DFT-PBEsol run on CaSr2SbCl3 [P4/mmm] finished: second-order elastic constant C33 = 89.73 GPa, second-order elastic constant C44 = 13.59 GPa, highest Γ-point phonon frequency of the simulation cell = 239.7 cm-1, Poisson's ratio (Hill) = 0.239, polycrystalline P-wave velocity = 4.239 km/s, transverse sound velocity v_t of the polycrystalline aggregate = 2.481 km/s
DFT-PBEsol run on ordered PbS0.5Se0.5 [R-3m] finished: second-order elastic constant C33 = 81.35 GPa, second-order elastic constant C44 = 49.56 GPa, Poisson's ratio (Hill) = 0.266, polycrystalline P-wave velocity = 3.501 km/s, transverse sound velocity v_t of the polycrystalline aggregate = 1.977 km/s, θ_D^el = 218.2 K
DFT-PBEsol run on NiRh2ScB [P4/mmm] finished: second-order elastic constant C33 = 368.0 GPa, second-order elastic constant C44 = 67.06 GPa, Poisson's ratio (Hill) = 0.299, polycrystalline P-wave velocity = 6.344 km/s, transverse sound velocity v_t of the polycrystalline aggregate = 3.394 km/s, θ_D^el = 482.7 K
DFT-PBEsol run on Mo2Nb2CN3 [P3m1] finished: second-order elastic constant C33 = 794.5 GPa, second-order elastic constant C44 = 257.7 GPa, Poisson's ratio (Hill) = 0.226, polycrystalline P-wave velocity = 8.743 km/s, transverse sound velocity v_t of the polycrystalline aggregate = 5.204 km/s, θ_D^el = 788.1 K
DFT-HSE06 run on MoRuSi4C6 [P3m1] finished: second-order elastic constant C33 = 494.5 GPa, second-order elastic constant C44 = 109.0 GPa, Poisson's ratio (Hill) = 0.259, polycrystalline P-wave velocity = 9.247 km/s, transverse sound velocity v_t of the polycrystalline aggregate = 5.277 km/s, θ_D^el = 786.6 K
DFT-PBEsol run on OsPt4 [I4/m] finished: second-order elastic constant C33 = 454.8 GPa, second-order elastic constant C44 = 165.2 GPa, Poisson's ratio (Hill) = 0.313, polycrystalline P-wave velocity = 4.776 km/s, transverse sound velocity v_t of the polycrystalline aggregate = 2.490 km/s, θ_D^el = 338.3 K
DFT-PBEsol run on CsHgSb [R3m] finished: second-order elastic constant C33 = 31.83 GPa, second-order elastic constant C44 = 0.53 GPa, Poisson's ratio (Hill) = 0.374
DFT-PBEsol run on Mg2Pb3S5 [R-3m] finished: second-order elastic constant C33 = 110.9 GPa, second-order elastic constant C44 = 48.04 GPa, Poisson's ratio (Hill) = 0.278, polycrystalline P-wave velocity = 4.246 km/s, transverse sound velocity v_t of the polycrystalline aggregate = 2.354 km/s, θ_D^el = 277.2 K
DFT-PBEsol run on BiAlZnTe [R3m] finished: second-order elastic constant C33 = 88.13 GPa, second-order elastic constant C44 = 20.44 GPa, Poisson's ratio (Hill) = 0.282, polycrystalline P-wave velocity = 3.588 km/s, transverse sound velocity v_t of the polycrystalline aggregate = 1.978 km/s, θ_D^el = 211.2 K
DFT-PBEsol run on ordered Mg0.4Cd0.6S [I-4m2] finished: second-order elastic constant C33 = 70.27 GPa, second-order elastic constant C44 = 26.56 GPa, Poisson's ratio (Hill) = 0.366, polycrystalline P-wave velocity = 4.695 km/s, transverse sound velocity v_t of the polycrystalline aggregate = 2.159 km/s, θ_D^el = 251.6 K
DFT-PBEsol run on KHCl2 [R-3m] finished: second-order elastic constant C33 = 23.81 GPa, second-order elastic constant C44 = 1.36 GPa, Poisson's ratio (Hill) = 0.415, polycrystalline P-wave velocity = 3.165 km/s, transverse sound velocity v_t of the polycrystalline aggregate = 1.203 km/s, θ_D^el = 130.4 K
DFT-HSE06 run on In2CoZr6 [P-62m] finished: second-order elastic constant C33 = 181.4 GPa, second-order elastic constant C44 = 56.62 GPa, Poisson's ratio (Hill) = 0.287, polycrystalline P-wave velocity = 4.974 km/s, transverse sound velocity v_t of the polycrystalline aggregate = 2.716 km/s, θ_D^el = 324.6 K
DFT-r2SCAN run on In5As2Sb3 [R-3m] finished: second-order elastic constant C33 = 80.31 GPa, second-order elastic constant C44 = 32.00 GPa, Poisson's ratio (Hill) = 0.330, polycrystalline P-wave velocity = 3.628 km/s, transverse sound velocity v_t of the polycrystalline aggregate = 1.828 km/s, θ_D^el = 205.8 K
DFT-PBEsol run on Zn3IrTi4 [P4/mmm] finished: second-order elastic constant C33 = 170.7 GPa, second-order elastic constant C44 = 77.13 GPa, Poisson's ratio (Hill) = 0.358, polycrystalline P-wave velocity = 5.143 km/s, transverse sound velocity v_t of the polycrystalline aggregate = 2.422 km/s, θ_D^el = 330.3 K
DFT-HSE06 run on Sn5RhCa [P4/mmm] finished: second-order elastic constant C33 = 100.4 GPa, second-order elastic constant C44 = 27.76 GPa, Poisson's ratio (Hill) = 0.308, polycrystalline P-wave velocity = 3.830 km/s, transverse sound velocity v_t of the polycrystalline aggregate = 2.018 km/s, θ_D^el = 232.3 K
DFT-HSE06 run on CdNa2GeS4 [I-4] finished: second-order elastic constant C33 = 32.49 GPa, second-order elastic constant C44 = 19.46 GPa, Poisson's ratio (Hill) = 0.353, polycrystalline P-wave velocity = 4.090 km/s, transverse sound velocity v_t of the polycrystalline aggregate = 1.952 km/s, θ_D^el = 222.8 K
DFT-PBEsol run on AgTiMg4 [P4/mmm] finished: second-order elastic constant C33 = 61.66 GPa, second-order elastic constant C44 = 58.86 GPa, intraband plasma frequency ω_p (isotropic average) = 4.140 eV, bare in-plane plasma frequency ω_p,ab = 4.751 eV, Drude plasma frequency for light polarized along c = 2.504 eV, mean ρ_0 × λ over crystal directions = 14.58 10⁻¹⁶ Ω m²
DFT-PBEsol run on Mo3Ta3Ge2Si [P-62m] finished: second-order elastic constant C33 = 342.7 GPa, second-order elastic constant C44 = 139.8 GPa, Poisson's ratio (Hill) = 0.285, polycrystalline P-wave velocity = 5.732 km/s, transverse sound velocity v_t of the polycrystalline aggregate = 3.145 km/s, θ_D^el = 419.6 K
DFT-PBEsol run on Ga3RhSr [I4mm] finished: second-order elastic constant C33 = 123.7 GPa, second-order elastic constant C44 = 34.15 GPa, intraband plasma frequency ω_p (isotropic average) = 5.367 eV, bare in-plane plasma frequency ω_p,ab = 5.751 eV, Drude plasma frequency for light polarized along c = 4.501 eV, mean ρ_0 × λ over crystal directions = 11.22 10⁻¹⁶ Ω m²
DFT-PBEsol run on ordered ZnS0.4Se0.2Te0.4 [R3m] finished: second-order elastic constant C33 = 117.2 GPa, second-order elastic constant C44 = 23.12 GPa, Poisson's ratio (Hill) = 0.304, polycrystalline P-wave velocity = 4.341 km/s, transverse sound velocity v_t of the polycrystalline aggregate = 2.305 km/s, θ_D^el = 268.9 K
DFT-PBEsol run on Cu3IrMg2 [R-3m] finished: second-order elastic constant C33 = 238.9 GPa, second-order elastic constant C44 = 45.88 GPa, intraband plasma frequency ω_p (isotropic average) = 4.602 eV, bare in-plane plasma frequency ω_p,ab = 4.760 eV, Drude plasma frequency for light polarized along c = 4.269 eV, mean ρ_0 × λ over crystal directions = 12.19 10⁻¹⁶ Ω m²
DFT-HSE06 run on Al4InN3As2 [I-4m2] finished: second-order elastic constant C33 = 155.9 GPa, second-order elastic constant C44 = 54.20 GPa, Poisson's ratio (Hill) = 0.304, Vickers hardness H_V from an empirical formula = 8.777 GPa, polycrystalline P-wave velocity = 6.717 km/s, transverse sound velocity v_t of the polycrystalline aggregate = 3.566 km/s
DFT-PBEsol run on dimanganese nitride (Mn2N) [P6_3/mmc] finished: second-order elastic constant C33 = 729.7 GPa, second-order elastic constant C44 = 178.4 GPa, Poisson's ratio (Hill) = 0.256, polycrystalline P-wave velocity = 8.805 km/s, transverse sound velocity v_t of the polycrystalline aggregate = 5.043 km/s, θ_D^el = 818.2 K
DFT-PBEsol run on Ni5GeAs [P4/mmm] finished: second-order elastic constant C33 = 240.9 GPa, second-order elastic constant C44 = 97.70 GPa, Poisson's ratio (Hill) = 0.349, polycrystalline P-wave velocity = 5.684 km/s, transverse sound velocity v_t of the polycrystalline aggregate = 2.734 km/s, θ_D^el = 401.9 K